DFT results

compound & symmetry & system & functional & computed band gap Eg [eV] \\
\hline
tungsten mononitride (WN) & #186 & (10-10) plane strained biaxially by +2.4%, remaining dimensions unchanged & PBEsol & 0.0 \\